Computed values

| crystal | symmetry | system | functional | remark | no. of unpaired electrons for defect charge +1 | no. of unpaired electrons for defect charge 0 | no. of unpaired electrons for defect charge -1 |
|---|---|---|---|---|---|---|---|
| ZrSi2O6 | C2/c | F on O's site, site 8f at 0.14 0.26 0.21 | r2SCAN with HSE06 band edges | further charges may be stable | 0.00 | 1 | 0.00 |